Calculated properties

Formula; Space group; Case; Functional; Remark; Result
ordered In₀.₅Sc₀.₅N; Pmc2₁; neutral vacancy on the scandium sublattice (V_Sc), 32-atom cell; r2SCAN meta-GGA; -; net magnetic moment of the simulation cell (spin only) 3 Bohr magnetons
pyrochlore Ta₂Ca₂O₇; -; gold on the calcium site (Au_Ca), 1 in 8; DFT (PBEsol); -; "net magnetic moment of the simulation cell (spin only) 0.999 Bohr magnetons; largest local magnetic moment (spin contribution) 0.478 Bohr magnetons"
2H-CrS2; P63/mmc; neutral S vacancy, 24-atom cell; r2SCAN-L; doubtful; "net magnetic moment of the simulation cell (spin only) 4 Bohr magnetons; largest local magnetic moment (spin contribution) 1.675 Bohr magnetons"
ScMnO₃ (scandium manganese oxide); P2₁/c; nitrogen on the oxygen site (N_O) (site 1 of 3), 1 in 24; r2SCAN meta-GGA; not the ground state; "net magnetic moment of the simulation cell (spin only) 31 Bohr magnetons; largest local magnetic moment (spin contribution) 3.504 Bohr magnetons"
Sr₂CdAs₂ (strontium cadmium arsenide); Cmc2₁; tin on the arsenic site (Sn_As) (6-fold site), 1 in 12; PBEsol+D3; doubtful: the moment doesn't fit the electron count, so bands are partly filled on this k-mesh; "net magnetic moment of the simulation cell (spin only) 0.667 Bohr magnetons; largest local magnetic moment (spin contribution) 0.304 Bohr magnetons"
Cs₂CdS₂ (cesium cadmium sulfide); Ibam; gallium on the cadmium site (Ga_Cd), 1 in 6; r2SCAN+D4; -; "net magnetic moment of the simulation cell (spin only) 1 Bohr magnetons; largest local magnetic moment (spin contribution) 0.235 Bohr magnetons"
AlGa₇Te₃Se₅; P3m1; chlorine on the selenium site (Cl_Se) (site 4 of 5), 6.67% Cl; r2SCAN+D3(BJ); doubtful; "net magnetic moment of the simulation cell (spin only) 0.276 Bohr magnetons; largest local magnetic moment (spin contribution) 0.024 Bohr magnetons"
orthorhombic perovskite AlScO₃; -; nickel on the aluminum site (Ni_Al), 1 in 8; WC; -; "net magnetic moment of the simulation cell (spin only) 1 Bohr magnetons; largest local magnetic moment (spin contribution) 0.737 Bohr magnetons"
Ba₄P₂S; I4₁/amd; neutral fluorine interstitial defect (Fᵢ), 28-atom cell; AM05; -; net magnetic moment of the simulation cell (spin only) 0.992 Bohr magnetons
Zn₃CdS₃Se; Pmm2; neutral vacancy on the zinc sublattice (V_Zn) (site 3 of 3), 32-atom cell; DFT-LDA; doubtful: the moment doesn't fit the electron count, so bands are partly filled on this k-mesh; "net magnetic moment of the simulation cell (spin only) 0.753 Bohr magnetons; largest local magnetic moment (spin contribution) 0.088 Bohr magnetons"
intermetallic ZrMnGa₅; P4/mmm; lead on the gallium site (Pb_Ga) (12-fold site), 1 in 20; r2SCAN meta-GGA; doubtful; net magnetic moment of the simulation cell (spin only) 9.806 Bohr magnetons
rhombohedral GaLaO₃; R-3c; phosphorus on the oxygen site (P_O), 16.7% P; LDA+SOC; doubtful: the moment doesn't fit the electron count, so bands are partly filled on this k-mesh; "net magnetic moment of the simulation cell (spin only) 0.848 Bohr magnetons; largest local magnetic moment (spin contribution) 0.257 Bohr magnetons; maximum absolute m_orb over all atomic sites 0.001 Bohr magnetons"
InGaZnO₄ (indium gallium zinc oxide); R3m; manganese on the gallium site (Mn_Ga), 1 in 4; mBEEF; -; "net magnetic moment of the simulation cell (spin only) 4 Bohr magnetons; largest local magnetic moment (spin contribution) 3.683 Bohr magnetons"
Zn₄Mg₃S₂Se₅; R3m; neutral vacancy on the magnesium sublattice (V_Mg) (next to 1 S and 3 Se), 42-atom cell; r2SCAN meta-GGA; doubtful: the moment doesn't fit the electron count, so bands are partly filled on this k-mesh; "net magnetic moment of the simulation cell (spin only) 1.886 Bohr magnetons; largest local magnetic moment (spin contribution) 0.356 Bohr magnetons"
Na₃LuCl₆ (sodium lutetium chloride); R-3; neutral native chlorine interstitial (Clᵢ), 30-atom cell; vdW-DF-C09; -; "net magnetic moment of the simulation cell (spin only) 1 Bohr magnetons; largest local magnetic moment (spin contribution) 0.434 Bohr magnetons"
Sn₂Sr₄PO₇; Cmm2; far pair; DFT (PBEsol); doubtful: the moment doesn't fit the electron count, so bands are partly filled on this k-mesh; "net magnetic moment of the simulation cell (spin only) 0.748 Bohr magnetons; largest local magnetic moment (spin contribution) 0.163 Bohr magnetons"
Cs2CO3; P21/c; N substituting for O (site 1 of 3), 1 in 12; r2SCAN meta-GGA; -; "net magnetic moment of the simulation cell (spin only) 1 Bohr magnetons; largest local magnetic moment (spin contribution) 0.392 Bohr magnetons"
GeS2; I-42d; Pt substituting for Ge, 1 in 10; r2SCAN meta-GGA; -; "net magnetic moment of the simulation cell (spin only) 1.999 Bohr magnetons; largest local magnetic moment (spin contribution) 0.627 Bohr magnetons"
Mg₂SiO₄; Cmc2₁; scandium on the magnesium site (Sc_Mg) (4-fold site), 1 in 12; DFT-LDA; doubtful: the moment doesn't fit the electron count, so bands are partly filled on this k-mesh; "net magnetic moment of the simulation cell (spin only) 0.808 Bohr magnetons; largest local magnetic moment (spin contribution) 0.560 Bohr magnetons"
stannite-type ZnCu₂SiTe₄; -; rhenium on the copper site (Re_Cu), 1 in 10; DFT (PBEsol); doubtful: the moment doesn't fit the electron count, so bands are partly filled on this k-mesh; "net magnetic moment of the simulation cell (spin only) 1.5 Bohr magnetons; largest local magnetic moment (spin contribution) 0.602 Bohr magnetons"
ramsdellite-type TiO₂; -; tungsten on the titanium site (W_Ti), 1 in 8; r2SCAN meta-GGA; -; net magnetic moment of the simulation cell (spin only) 2 Bohr magnetons
K₂MnCl₆ (potassium manganese chloride); Fm-3m; sulfur on the chlorine site (S_Cl), 1 in 24; RS-DDH; -; "net magnetic moment of the simulation cell (spin only) 13 Bohr magnetons; largest local magnetic moment (spin contribution) 3.288 Bohr magnetons"
V₂CdBr₆ (vanadium cadmium bromide); -; neutral vacancy on the bromine sublattice (v_Br) (next to 1 Cd and 2 V) in a sheet, 27-atom cell; HLE17; "not the ground state; doubtful: the moment doesn't fit the electron count, so bands are partly filled on this k-mesh"; "net magnetic moment of the simulation cell (spin only) 18.22 Bohr magnetons; largest local magnetic moment (spin contribution) 2.860 Bohr magnetons"
chalcopyrite ZnSnP2; I-42d; Co substituting for Zn, 12.5% Co; SOGGA; doubtful: the moment doesn't fit the electron count, so bands are partly filled on this k-mesh; "net magnetic moment of the simulation cell (spin only) 0.717 Bohr magnetons; largest local magnetic moment (spin contribution) 0.414 Bohr magnetons"